Computed values

HSE06 hybrid DFT gives a neutral H interstitial in TaW2B4 [Immm] (35-atom cell) an electronic DOS in a window of about ±0.4 eV centered on the Fermi energy of 0.264 states/eV per atom.
DFT-LDA gives Sc3TiIr4 [P4/mmm] an electronic DOS in a window of about ±0.4 eV centered on the Fermi energy of 0.525 states/eV per atom.
GGA-PBEsol gives Mg6Bi2N [No. 225] (remark: doubtful) an electronic DOS in a window of about ±0.4 eV centered on the Fermi energy of 0.335 states/eV per atom.
r2SCAN meta-GGA predicts that CrNi3 [No. 123] has an electronic DOS in a window of about ±0.4 eV centered on the Fermi energy of 1.364 states/eV per atom.
HSEsol gives Hf2PdNiSi4 [Pm] an electronic DOS in a window of about ±0.4 eV centered on the Fermi energy of 0.365 states/eV per atom.
optB88-vdW predicts that a neutral V_Mg center (site 5 of 5) in Mg12AuIn3 [No. 123] (supercell of 32 atoms) (remark: doubtful) has an electronic DOS in a window of about ±0.4 eV centered on the Fermi energy of 0.445 states/eV per atom.
r2SCAN meta-GGA gives an In_Ge center in Hf2PdGe2 [No. 127] (sublattice concentration 1/12) an electronic DOS in a window of about ±0.4 eV centered on the Fermi energy of 0.390 states/eV per atom.
MS0 gives a neutral As_i center in ZrIrAs [No. 44] (supercell of 24 atoms) an electronic DOS in a window of about ±0.4 eV centered on the Fermi energy of 0.382 states/eV per atom.